Computed values

crystal  symmetry  case  theory  remark  result  experimental value
Be3As2  I-42d, tetragonal  -  HSE06  -  calculated E_gap 1.1 eV  -
K2SnTe5  I4/mcm, tetragonal  -  HSE06  -  calculated E_gap 1.0 eV  -
LiMgAs  F-43m  -  r2SCAN+rVV10 with independent particles and r2SCAN+rVV10's gap, where absorption reaches 1 per μm  by direct transitions alone, 0.71 eV above the indirect gap  E(α = 1 μm⁻¹) 2.42 eV  -
Mg2Pt2Sn  P3m1, trigonal  -  r2SCAN  -  volume per atom 19 Å3/atom  -
SbN2F7  Cm, monoclinic  -  r2SCAN+D4  -  theoretical density 3.40 g/cm³  -
Mn2Be  I4/mcm, tetragonal  -  r2SCAN  -  volume per atom 12 Å3/atom  -
SnN2H2  I-42d, tetragonal  -  r2SCAN+rVV10  -  theoretical density 3.60 g/cm³; E_hull (compound itself excluded from the hull) 158 meV atom⁻¹; E_coh 3.60 eV/atom  -
CuScO2  R-3m, rhombohedral  temperature: 300, grain: 20  Boltzmann equation in PET-MAD, on a structure that the potential relaxed and DFT didn't  -  average lattice thermal conductivity at 300 K from the Boltzmann transport equation with a machine-learned potential 22.79 W/m·K; BTE-calculated κ_latt in the direction of easiest heat flow at 300 K (ML interatomic potential) 32.43 W/m·K; lowest directional lattice thermal conductivity at 300 K from the Boltzmann transport equation with a machine-learning interatomic potential 17.97 W/m·K; κL,max/κL,min at 300 K (MLIP, BTE) 1.80; orientation-averaged phonon thermal conductivity at 300 K excluding phonon-isotope scattering (BTE with MLIP force constants) 23.23 W/m·K; mean relative phonon linewidth at 300 K (BTE, machine-learning potential) 1.4 %  -
BiBO3  Cc  -  r2SCAN  -  magnetic moment 0.0 μB/atom  -
Ra2BaPt2  R-3m, rhombohedral  -  r2SCAN  -  volume per atom 43 Å3/atom  -
TlAgTe  Pnma, orthorhombic  gap: HSE06, wavelength: 589, thickness: 500  r2SCAN+rVV10  -  calculated Kane energy parameter of the lowest vertical band-to-band transition 0.30 eV  -
Li2PbSn2  I4mm, tetragonal  -  r2SCAN  -  volume per atom 23 Å3/atom  -
CaBe2(PO4)2  P21/c  -  HSE06  -  calculated minimum direct energy gap 7.87 eV  -
Zr2SbN  P6_3/mmc, hexagonal  -  r2SCAN+rVV10, from the optical spectrum  -  plasma frequency of the conduction electrons 4.24 eV  -
KGeBrCl2  P21/m  -  r2SCAN+rVV10  -  magnetic moment 0.0 μB/atom  -
NaLiI2  Pmc21  -  r2SCAN+rVV10  -  maximum thickness-mode coupling k_t² for longitudinal bulk acoustic waves 10.6 %; highest longitudinal piezoelectric stress constant 0.29 C/m2; largest transverse piezoelectric stress coefficient e31,f of a film clamped in plane 0.39 C/m2; largest ratio of the squared effective piezoelectric coefficient e31,f to the absolute permittivity 3.4 GPa; piezoelectric d coefficient for hydrostatic loading 1.2 pC/N  -
GeNb2Te4  P21/c  orbitals: Ge Nb Te  r2SCAN+rVV10  -  energy cost of exfoliation per unit area (ΔE_exf) 19.4 meV/Å²; relative Ge-s weight at the valence band edge of the isolated layer 0.0 %; proportion of germanium p states at the top of the valence band of a free-standing single layer 0.0 %; relative Nb-s weight at the valence band edge of the isolated layer 0.0 %; proportion of niobium d states at the valence-band edge of an isolated monolayer 75 %; relative Te-s weight at the valence band edge of the isolated layer 1 %  -
TaNiB2  Pnma, orthorhombic  -  r2SCAN  -  theoretical density 11.46 g/cm³; E_hull (compound itself excluded from the hull) -49 meV atom⁻¹; E_coh 6.92 eV/atom; density of states at the Fermi energy 0.21 per eV per atom  TaNiB2 (phase not stated): density = 10.1 g/cm³
WRe2Al  P6_3/mmc, hexagonal  -  r2SCAN  -  calculated E_gap 0.0 eV  -
CsV3O6(TeO3)2  P6_3, hexagonal  -  r2SCAN, for one domain at 0 K  -  magnitude of the longitudinal piezoelectric coefficient d33 along c 0.2 pC/N  -
K5Ti3O6F5  P2_1, monoclinic  -  r2SCAN+rVV10  -  volume per atom 14 Å3/atom  -
SnO  C2/c, monoclinic  -  optB86b-vdW  -  magnetic moment 0.0 μB/atom  -
ThNBr  P4/nmm, tetragonal  temperature: 300  PBEsol  -  largest principal value of the PBEsol BTE lattice thermal conductivity tensor at 300 K 9.96 W/m·K; lowest directional lattice thermal conductivity at 300 K (PBEsol) 1.25 W/m·K; lattice thermal conductivity anisotropy ratio (max/min) at 300 K in PBEsol 8.0; PBEsol-BTE mean phonon thermal conductivity at 300 K neglecting phonon-isotope scattering 7.10 W/m·K; PBEsol-BTE average phonon linewidth normalized by frequency at 300 K 1.0 %; phonon mean free path at 50% cumulative lattice thermal conductivity at 300 K (BTE, PBEsol) 20.3 nm  -
SrZnSi  P6_3/mmc, hexagonal  -  r2SCAN+rVV10  -  magnetic moment 0.0 μB/atom  -
BiCdO2Br  Cmcm  -  HSE06  without LO-TO splitting  highest-frequency Γ mode without LO–TO splitting 576 cm⁻¹  -
Na2AgSn  R3m, rhombohedral  -  r2SCAN  -  density of states at the Fermi energy 0.461 per eV per atom  -
PbAl2S4  I422  -  DD-r2SCANH with spin-orbit coupling  -  calculated E_gap 2.6 eV  -
NdIrPt2Be2  P6/mmm  -  r2SCAN+rVV10  -  theoretical density 13.78 g/cm³; E_hull (compound itself excluded from the hull) -27 meV atom⁻¹; density of states at the Fermi energy 0.34 per eV per atom  -
Li2BaAs2  I4/mmm, tetragonal  -  r2SCAN  -  ΔEf -1.0 eV/atom  -
ZnSb2  P212121  -  r2SCAN+rVV10  -  theoretical density 6.43 g/cm³; E_coh 2.40 eV/atom  -
LiBa2(BO3)F2  Pmc2_1, orthorhombic  -  r2SCAN  -  magnetic moment 0.0 μB/atom  -
Ti2Nb4HgIn  P4/mmm  -  r2SCAN  -  magnetic moment 0.0 μB/atom  -